First-principles data

compound; space group; case; functional; remark; result; measured
V2Fe; Fmmm; -; DFT-LDA; -; magnetic moment 0.3 Bohr magnetons per atom; -
Ta2Nb7; C2/m; -; HSE; -; DOS within ~0.4 eV of E_F 1.150 states/eV per atom; -
TaNbWMo; F-43m; -; DFT-LDA; -; formation energy from the elements -0.1 eV atom⁻¹; -
CsRb3Ni2O4; Amm2; -; GGA-PBEsol; -; highest spin moment of any atom 1.206 μB; -
Pt2Fe7; P-31m; -; DFT-LDA; -; magnetic moment 2.1 Bohr magnetons per atom; -
Rh2ZnIn; P4/mmm; biaxially strained by -1% in the (110) plane; r²SCAN; -; "lattice parameter a 3.102 Å; lattice parameter c 6.094 Å; density 10.93 g/cm³; average nearest-neighbor distance ⟨d_NN⟩ 2.628 Å; smallest first-neighbour distance of indium 2.711 Å; first-shell In bond distance (max.) 3.102 Å"; -
Y4Si3Ge; Cm; -; r²SCAN; -; volume 22 A^3/atom; -
EuMn2P2; P-3m1; -; HSE; -; "DOS within ~0.2 eV of E_F 0.072 states/eV per atom; electron spin polarization in an energy window around E_F -22.96 %; highest spin moment of any atom 7.037 μB"; -
TiVSi; P4/nmm; +1% uniaxial strain along [100]; MACE-MPA-0 (machine-learned potential); -; volume 14 A^3/atom; -
Sc2InBN4; Pm; -; SOGGA; -; softest optical mode frequency at q = 0 (negative if unstable) -529.9 1/cm; -
CsBe4P3; P4/mmm; [100] axis strained by +2%, remaining dimensions unchanged; DD-r2SCANH; -; calculated minimum direct band gap 1.645 eV; -
Y4In2O; I4/mmm; -; GGA-PBEsol; -; volume 24 A^3/atom; -
In2Ga3BP6; Pmm2; -; GGA-PBEsol; -; volume 20 A^3/atom; -
CaMgGe; F-43m; -; PET-OMat-S (machine-learned potential); -; "softest optical mode frequency at q = 0 (negative if unstable) 194.1 1/cm; direction-averaged lattice contribution to the thermal conductivity at room temperature 3.453 W/m-K; mean κ_lat of the monoisotopic crystal at room temperature 3.522 W/m-K"; -
SrNbNO2; I4cm; uniaxially strained by +1% along [110]; HSE; -; softest optical mode frequency at q = 0 (negative if unstable) 48.24 1/cm; -
NaAgAl2S2Te2; C2; -; r²SCAN; without LO-TO splitting; highest-frequency Γ mode without LO–TO splitting 430 1/cm; -
Pt2Cu3; R-3m; -; HSE; -; calculated energy band gap 0.0 eV; -
KNaIn2IBr3; Pm; -; HSE; -; formation energy from the elements -1.2 eV atom⁻¹; -
2H-SnS2; -; uniaxially strained by -1% along [1-100]; r2SCAN+rVV10; -; calculated energy band gap 1.7 eV; unstrained SnS2 (P-3m1): band gap = 2.28 eV (single crystal, 300 K, indirect, XPS and IPES)
Mg4GeS2O3; Cm; -; r²SCAN; -; ⟨d⟩ from the O site to its 6 NNs 2.331 Å; -
CaMg2Al2Se6; P1; -; GGA-PBEsol; -; "softest optical mode frequency at q = 0 (negative if unstable) 44.84 1/cm; ε_∞ (isotropic average) 5.168; direction-averaged n(0) 2.273"; -
H; Pa-3; -; HSE06+D3; doubtful: two programs disagree under rVV10; softest optical mode frequency at q = 0 (negative if unstable) 97.52 1/cm; -
K3La3S3TeSe2; Cm; -; r²SCAN; doubtful; electron effective mass 0.69 m0; -
CaMnRhP2; I-4m2; uniaxially strained by -0.5% along [100]; MACE-MPA-0 (machine-learned potential); -; volume 16 A^3/atom; -
La2CoCuC; P4/mmm; -; r²SCAN; -; volume 20 A^3/atom; -
Cu2CdTiS4; I-42m; uniaxially strained by -0.5% along [100]; HSE; -; calculated energy band gap 1.8 eV; -
CaY2TiO6; R3; -; GGA-PBEsol; -; "single-crystal elastic constant C33 165.9 GPa; single-crystal elastic constant C44 62.62 GPa; ν_H 0.299; longitudinal sound velocity v_l (polycrystalline) 6.910 km s⁻¹; transverse elastic wave velocity in the polycrystal 3.701 km s⁻¹; Debye temperature Θ_D from the average sound velocity 524.0 K"; -
orthorhombic SiS2; -; [100] axis strained by +3%, remaining dimensions unchanged; TASK; -; calculated energy band gap 4.3 eV; -
Nb3Ru; Fm-3m; at 10 GPa; GGA-PBEsol; without LO-TO splitting; highest-frequency Γ mode without LO–TO splitting 247 1/cm; -
Y2IrNi3; R-3m; at the lattice parameters of Sc2IrNi3; AM05; -; calculated energy band gap 0.0 eV; -
L12 FeCu3; -; -; r²SCAN; not the ground state; "DOS within ~0.2 eV of E_F 1.197 states/eV per atom; mean Fermi velocity ⟨v_F⟩ 2.326 10⁵ m/s; electron spin polarization in an energy window around E_F -73.83 %; highest spin moment of any atom 3.069 μB"; -
MgLi2SnSSe3; Cm; -; GGA-PBEsol; -; Debye temperature Θ_D from the average sound velocity 221.6 K; -